First-principles data

When an O atom (bonded to 1 In and 2 Zn at 1.86 to 2.12 Å) in amorphous InGaZnO4 of low density (4.75 g/cm³) (defect-free, quenched sample 1) is calculated with HSE06 on r²SCAN geometries (remark: such values missed their lab check; a learned potential made the glass), the C_Q(¹⁷O) is 6.07 MHz.